{"compound": "GaAlTe2", "space_group": "P-6m2", "method": "rVV10", "computed min. direct gap [eV]": 0.518}
{"compound": "B1 ZnO", "method": "HLE17", "computed min. direct gap [eV]": 2.966, "measured": "ZnO (wurtzite, P63mc): band gap 3.37 eV"}
{"compound": "MgSe₂", "space_group": "R3̄m", "system": "(0001) biaxial strain, ε = +2.4%", "method": "HSE06", "computed min. direct gap [eV]": 1.164, "strain energy [meV atom⁻¹]": 7.986, "average in-plane stress (tensile positive) [GPa]": 2.066}
{"compound": "LiTaIrAl", "space_group": "F4̄3m", "system": "(001) biaxial strain, ε = +1.5%", "method": "r2SCAN", "computed min. direct gap [eV]": 1.492}
{"compound": "BaZrF₆", "space_group": "Cmme", "system": "(001) biaxial strain, ε = +1.5%", "method": "evGW@r2SCAN", "computed min. direct gap [eV]": 12.06}
{"compound": "MgSn5Te6", "space_group": "C2/m", "method": "WC", "remark": "doubtful: the gap is so narrow that the bands may be crossed or inverted", "computed min. direct gap [eV]": 0.273}
{"compound": "ScGaAlN₃", "space_group": "I4mm", "system": "P = 8 GPa", "method": "r2SCAN", "computed min. direct gap [eV]": 1.193}
{"compound": "Pb₆CdSe₇", "space_group": "I4/mmm", "system": "(110) in-plane biaxial strain of +1%, no out-of-plane cell relaxation", "method": "GW (G0W0@r2SCAN)", "computed min. direct gap [eV]": 1.005}
{"compound": "Al₂Se₅", "space_group": "I4/m", "system": "(001) in-plane biaxial strain of +1%, no out-of-plane cell relaxation", "method": "r2SCAN", "computed min. direct gap [eV]": 2.100}
{"compound": "CaLa₂TiO₆", "space_group": "R3̄", "method": "LC-ωPBE", "computed min. direct gap [eV]": 10.49}
{"compound": "SnSi₅", "space_group": "I4̄m2", "system": "+3% uniaxial deformation along [001]", "method": "GW (G0W0@HSE06)", "computed min. direct gap [eV]": 1.130}
{"compound": "Tl₂SnZn₂Te₄", "space_group": "C2/m", "method": "HSE06", "computed min. direct gap [eV]": 1.297}